Calculated properties

At the HSE level, a vacant O site near the interface of the HfO2/SiO2 stack on the (110) face of Si (0.3 Å into amorphous SiO2 from interface 2, the first SiO2/HfO2 interface, site bonded to 1 Hf + 1 Si) (remark: one site in one model; this method missed its lab check) shows an isotropic hyperfine coupling constant A_iso of the 177Hf nucleus with the most spin density, charge state +1 of 190.4 MHz.
At the HSE level, an O vacancy with added H near the interface of orthorhombic HfO2(100) on amorphous SiO2 (in o-HfO2, 0.7 Å away from interface 1) (remark: one site in one model; this method missed its lab check) shows an isotropic hyperfine coupling constant A_iso of the 177Hf nucleus with the most spin density, charge state 0 of -7.3 MHz.